| Crystal | System | Functional | Remark | Segregation energy at the most stable site, relative to a substitutional site in bulk Ag (negative = favorable segregation) [eV] |
|---|---|---|---|---|
| chlorine solute at the Σ11[1-10](113) symmetrical tilt grain boundary in face-centered cubic silver | Γ = 1/0.70 atoms/nm² | RPBE | the same calculation in r2SCAN missed its lab check | -0.19 |